Calculated properties

GaO₆Sr₂Ta (I4/m) / HSE06 / calculated minimum direct band gap 5.69 eV / calculated band gap with SOC 5.59 eV
B₉In₄N₁₃ (P-3m1) / HSE06 / calculated Eg 1.1 eV